Simulation summary

According to r2SCAN, an O atom (bonded to 2 Ga and 1 Zn; 2.78 Å from the defect) at an O vacancy (charge 0; the missing O was bonded to 1 In, 1 Ga and 1 Zn; nearest metals Ga at 1.5 Å, In at 1.9 Å, Zn at 3.0 Å, Zn at 3.4 Å and Zn at 3.7 Å) in low-density a-InGaZnO4 model with ρ = 5.24 g·cm⁻³ (remark: such values missed their lab check; a learned potential made the glass) has a ¹⁷O quadrupolar coupling constant C_Q of 5.38 MHz and a η_Q of 0.81.

According to r2SCAN+rVV10, the reaction O-SiMe2(NMe2)* + MeOH → O-SiMe2(OMe)* + HNMe2 (co-reactant's ligand exchange; following O-H* + SiMe2(NMe2)2 → O-SiMe2(NMe2)* + HNMe2; the grafted Si is bonded to one O of the surface) on α-cristobalite SiO2(101) with 4.9 single silanols per nm² (1.63 nm² cell) has a bond distance of the new Si-O bond in the product state of 1.67 angstrom and a bond distance of the new H-O bond in the product state of 0.98 angstrom.